Calculated properties

r²SCAN predicts that CrVO4-type InPO$_4$ (at T = 600 K) has a 100 × F$_{cubic}$/F$_{harmonic}$ at classical thermal displacements of 17, a percentage of the inverse lifetime of heat-carrying phonons due to four-phonon collisions of 12 and a percentage contribution of tunneling to thermal conductivity of 7.
r2SCAN+rVV10 predicts that CsLaCdTe3 (Cmcm) (at 300 K) has a 100 × F$_{cubic}$/F$_{harmonic}$ at classical thermal displacements of 22, a percentage of the inverse lifetime of heat-carrying phonons due to four-phonon collisions of 14 and a percentage contribution of tunneling to thermal conductivity of 9.
r²SCAN predicts that CuGeF$_6$ (#2) (at T = 600 K) has a 100 × F$_{cubic}$/F$_{harmonic}$ at classical thermal displacements of 24, a percentage of the inverse lifetime of heat-carrying phonons due to four-phonon collisions of 20 and a percentage contribution of tunneling to thermal conductivity of 20.
r2SCAN+rVV10 predicts that KAlTe$_2$ (#140) (at T = 300 K) has a 100 × F$_{cubic}$/F$_{harmonic}$ at classical thermal displacements of 21, a percentage of the inverse lifetime of heat-carrying phonons due to four-phonon collisions of 19 and a percentage contribution of tunneling to thermal conductivity of 3.
r²SCAN gives Zn3ScGaO6 (R3m) (at 300 K) a 100 × F$_{cubic}$/F$_{harmonic}$ at classical thermal displacements of 19, a percentage of the inverse lifetime of heat-carrying phonons due to four-phonon collisions of 7 and a percentage contribution of tunneling to thermal conductivity of 1.
r²SCAN gives Bi3InMo2O12 (C2/c) (at 300 K) a 100 × F$_{cubic}$/F$_{harmonic}$ at classical thermal displacements of 14, a percentage of the inverse lifetime of heat-carrying phonons due to four-phonon collisions of 11 and a percentage contribution of tunneling to thermal conductivity of 30.
r2SCAN+rVV10 gives Tl$_2$GeO$_3$ (#36) (at T = 300 K) a 100 × F$_{cubic}$/F$_{harmonic}$ at classical thermal displacements of 18, a percentage of the inverse lifetime of heat-carrying phonons due to four-phonon collisions of 19 and a percentage contribution of tunneling to thermal conductivity of 15.
r²SCAN gives KAgZrSeS$_2$ (#11) (at T = 300 K) a 100 × F$_{cubic}$/F$_{harmonic}$ at classical thermal displacements of 21, a percentage of the inverse lifetime of heat-carrying phonons due to four-phonon collisions of 12 and a percentage contribution of tunneling to thermal conductivity of 15.
r²SCAN predicts that La3SbO4Cl4 (Pmm2) (at 300 K) has a 100 × F$_{cubic}$/F$_{harmonic}$ at classical thermal displacements of 15, a percentage of the inverse lifetime of heat-carrying phonons due to four-phonon collisions of 11 and a percentage contribution of tunneling to thermal conductivity of 14.
r2SCAN+rVV10 predicts that CoCrS$_2$ (#115) (at T = 600 K) has a 100 × F$_{cubic}$/F$_{harmonic}$ at classical thermal displacements of 27, a percentage of the inverse lifetime of heat-carrying phonons due to four-phonon collisions of 20 and a percentage contribution of tunneling to thermal conductivity of 1.
r2SCAN+rVV10 predicts that Cu(IO3)2·2H2O (P21/c) (at 300 K) has a 100 × F$_{cubic}$/F$_{harmonic}$ at classical thermal displacements of 19, a percentage of the inverse lifetime of heat-carrying phonons due to four-phonon collisions of 10 and a percentage contribution of tunneling to thermal conductivity of 17.
r²SCAN gives B20 NiSi (#198) (at T = 300 K) a 100 × F$_{cubic}$/F$_{harmonic}$ at classical thermal displacements of 20, a percentage of the inverse lifetime of heat-carrying phonons due to four-phonon collisions of 6 and a percentage contribution of tunneling to thermal conductivity of 7.
r2SCAN+rVV10 predicts that CrAsSe$_4$ (#12) (at T = 300 K) has a 100 × F$_{cubic}$/F$_{harmonic}$ at classical thermal displacements of 20, a percentage of the inverse lifetime of heat-carrying phonons due to four-phonon collisions of 6 and a percentage contribution of tunneling to thermal conductivity of 1.
r²SCAN predicts that SrGa2S4 (Fddd) (at 300 K) has a 100 × F$_{cubic}$/F$_{harmonic}$ at classical thermal displacements of 17, a percentage of the inverse lifetime of heat-carrying phonons due to four-phonon collisions of 5 and a percentage contribution of tunneling to thermal conductivity of 12.
r²SCAN gives Pr2O3 (Ia-3) (at 600 K) a 100 × F$_{cubic}$/F$_{harmonic}$ at classical thermal displacements of 22, a percentage of the inverse lifetime of heat-carrying phonons due to four-phonon collisions of 6 and a percentage contribution of tunneling to thermal conductivity of 17.
r²SCAN gives Co3S4 (Fd-3m) (at 300 K) a 100 × F$_{cubic}$/F$_{harmonic}$ at classical thermal displacements of 15, a percentage of the inverse lifetime of heat-carrying phonons due to four-phonon collisions of 4 and a percentage contribution of tunneling to thermal conductivity of 1.
r²SCAN gives Ba$_3$CaPdO$_6$ (#167) (at T = 600 K) a 100 × F$_{cubic}$/F$_{harmonic}$ at classical thermal displacements of 22, a percentage of the inverse lifetime of heat-carrying phonons due to four-phonon collisions of 7 and a percentage contribution of tunneling to thermal conductivity of 14.
r2SCAN+U predicts that CuMn(PO$_4$)$_2$ (#11) (at T = 600 K) has a 100 × F$_{cubic}$/F$_{harmonic}$ at classical thermal displacements of 20, a percentage of the inverse lifetime of heat-carrying phonons due to four-phonon collisions of 25 and a percentage contribution of tunneling to thermal conductivity of 35.
r²SCAN predicts that Dy$_2$HfS$_5$ (#62) (at T = 600 K) has a 100 × F$_{cubic}$/F$_{harmonic}$ at classical thermal displacements of 22, a percentage of the inverse lifetime of heat-carrying phonons due to four-phonon collisions of 7 and a percentage contribution of tunneling to thermal conductivity of 19.
r²SCAN predicts that LaCuO3 (R-3c) (at 300 K) has a 100 × F$_{cubic}$/F$_{harmonic}$ at classical thermal displacements of 16, a percentage of the inverse lifetime of heat-carrying phonons due to four-phonon collisions of 14 and a percentage contribution of tunneling to thermal conductivity of 12.
r²SCAN gives Cu$_2$Mg(PO$_4$)$_2$ (#1) (at T = 600 K) a 100 × F$_{cubic}$/F$_{harmonic}$ at classical thermal displacements of 20, a percentage of the inverse lifetime of heat-carrying phonons due to four-phonon collisions of 19 and a percentage contribution of tunneling to thermal conductivity of 18.
r²SCAN gives Ni$_3$Sn (#194) (at T = 600 K) a 100 × F$_{cubic}$/F$_{harmonic}$ at classical thermal displacements of 24, a percentage of the inverse lifetime of heat-carrying phonons due to four-phonon collisions of 16 and a percentage contribution of tunneling to thermal conductivity of 11.
r2SCAN+rVV10 gives Ba$_3$Si$_2$P$_4$ (#15) (at T = 300 K) a 100 × F$_{cubic}$/F$_{harmonic}$ at classical thermal displacements of 20, a percentage of the inverse lifetime of heat-carrying phonons due to four-phonon collisions of 14 and a percentage contribution of tunneling to thermal conductivity of 10.
r2SCAN+rVV10 gives BSeF (#156) (at T = 600 K) a 100 × F$_{cubic}$/F$_{harmonic}$ at classical thermal displacements of 21, a percentage of the inverse lifetime of heat-carrying phonons due to four-phonon collisions of 44 and a percentage contribution of tunneling to thermal conductivity of 3.
r2SCAN+rVV10 predicts that zinc-blende InAs (F-43m) (at 600 K) has a 100 × F$_{cubic}$/F$_{harmonic}$ at classical thermal displacements of 27, a percentage of the inverse lifetime of heat-carrying phonons due to four-phonon collisions of 37 and a percentage contribution of tunneling to thermal conductivity of 1.
r²SCAN gives Lu$_3$RuO$_7$ (#38) (at T = 300 K) a 100 × F$_{cubic}$/F$_{harmonic}$ at classical thermal displacements of 15, a percentage of the inverse lifetime of heat-carrying phonons due to four-phonon collisions of 9 and a percentage contribution of tunneling to thermal conductivity of 17.
r2SCAN+rVV10 gives WMo$_3$Te$_2$Se$_6$ (#156) (at T = 600 K) a 100 × F$_{cubic}$/F$_{harmonic}$ at classical thermal displacements of 18, a percentage of the inverse lifetime of heat-carrying phonons due to four-phonon collisions of 4 and a percentage contribution of tunneling to thermal conductivity of 0.00.
r²SCAN gives MgGeB$_2$O$_6$ (#15) (at T = 600 K) a 100 × F$_{cubic}$/F$_{harmonic}$ at classical thermal displacements of 16, a percentage of the inverse lifetime of heat-carrying phonons due to four-phonon collisions of 6 and a percentage contribution of tunneling to thermal conductivity of 15.
r²SCAN gives Ba$_5$Zn$_2$(BO$_3$)$_4$F$_2$ (#15) (at T = 300 K) a 100 × F$_{cubic}$/F$_{harmonic}$ at classical thermal displacements of 16, a percentage of the inverse lifetime of heat-carrying phonons due to four-phonon collisions of 18 and a percentage contribution of tunneling to thermal conductivity of 35.
r²SCAN predicts that BaZn$_2$Si$_2$O$_7$ (#63) (at T = 300 K) has a 100 × F$_{cubic}$/F$_{harmonic}$ at classical thermal displacements of 15, a percentage of the inverse lifetime of heat-carrying phonons due to four-phonon collisions of 11 and a percentage contribution of tunneling to thermal conductivity of 11.
r2SCAN+rVV10 predicts that CuGa$_5$Te$_8$ (#111) (at T = 600 K) has a 100 × F$_{cubic}$/F$_{harmonic}$ at classical thermal displacements of 27, a percentage of the inverse lifetime of heat-carrying phonons due to four-phonon collisions of 15 and a percentage contribution of tunneling to thermal conductivity of 6.
r2SCAN+U gives VMoF$_6$ (#148) (at T = 600 K) a 100 × F$_{cubic}$/F$_{harmonic}$ at classical thermal displacements of 27, a percentage of the inverse lifetime of heat-carrying phonons due to four-phonon collisions of 18 and a percentage contribution of tunneling to thermal conductivity of 12.